{"formula": "Mn7SiO12", "sg": "I41/acd", "xc": "PBE+U", "local spin moment on Mn [μB]": 4.22}
{"formula": "B2 LaMg", "sg": "Pm-3m", "xc": "r²SCAN", "a-axis lattice constant [Å]": 3.980, "observed": "a = 3.965 Å (CsCl type, 298 K)"}